the (1 1 0) PdCsBr3 surface (space group C2/c) (6.3 Å slab) was studied in LDA, where its computed smallest direct gap equals 0.885 eV. A sulfur dopant on an oxygen site (site 3 of 4) in hexagonal GaYO3 (space group P6_3cm) (1 of 18 replaced) was studied in HSE06 (remark: doubtful), where its substitution energy equals 3.5 eV. Al2Sc6N (space group Fm-3m) was studied in r2SCAN, where its Poisson's ratio (Hill average) equals 0.224, its longitudinal speed of sound in a polycrystal equals 7.001 km/s, its transverse speed of sound in a polycrystal equals 4.177 km/s and its elastic Debye temperature equals 512.6 K. Within PBEsol, Y4ZnC2Bi (space group P-6m2) is found to have a density of states within about 0.2 eV of the Fermi level of 0.747 states/eV per atom, a shear modulus (Hill average) of 30.06 GPa, a Young's modulus (Hill average) of 79.72 GPa, an elastic constant C11 of 135.5 GPa, an elastic constant C12 of 50.31 GPa and an elastic constant C13 of 56.95 GPa. Within r2SCAN, PtBr3 (space group C2/c) is found to have a mean electron mass of 0.55 m_e. Within HSE06, the (0 1 0) Y2Se3 surface (space group C2/c) (12.0 Å slab) is found to have a surface energy of 0.4 J/m2. Within vdW-DF-cx, the (100) surface of SrNi2Si2N (space group I4/mmm) (9.5 Å film) is found to have a density of states within about 0.2 eV of the Fermi level of 0.485 states/eV per atom. Nb6C5N (space group P-31m) was studied in LDA (remark: doubtful: it includes the strain energy of another functional's geometry), where its energy of formation equals -0.8 eV/atom. Within SOGGA, TaSnPtS6 (space group Cm) is found to have a density of states within about 0.2 eV of the Fermi level of 0.410 states/eV per atom. Within HISS, the (1 0 0) GaS surface (space group Pnnm) (10.4 Å slab) (remark: doubtful: it includes the strain energy of another functional's geometry) is found to have a surface energy of 0.2 J/m2. Within r2SCAN, a magnesium dopant on a manganese site (6-fold site) in Mn3Cr3Te8 (space group R-3m) (1 of 6 replaced) is found to have a lattice constant a of 8.188 Å, a lattice constant c of 20.05 Å, a mean distance from the doped site to its 6 nearest neighbours of 2.886 Å and a change in volume per atom of 0.256 %. Within MVS, a neutral In vacancy (site 3 of 4) in Ba2In5Al3 (space group P-4m2) (30-atom cell) is found to have a density of states within about 0.4 eV of the Fermi level of 0.273 states/eV per atom. Within LDA, a vanadium dopant on a zinc site in Zn2Hg2SeTe3 (space group P-4m2) (1 of 8 replaced) is found to have a net spin moment of the cell of 2.926 μB and a largest spin moment on one atom of 2.972 μB. A tantalum dopant on a niobium site in MoW2Nb (space group Fm-3m) (25% Ta doping) was studied in HSE06, where its density of states within about 0.4 eV of the Fermi level equals 0.349 states/eV per atom. A tellurium dopant on a chlorine site in a sheet of ScOCl (1 of 8 replaced) was studied in r2SCAN (remark: doubtful), where its ionization energy equals 6.6 eV. RuLiO3 (space group P2_1/m) was studied in PBEsol, where its energy of formation equals -1.3 eV/atom.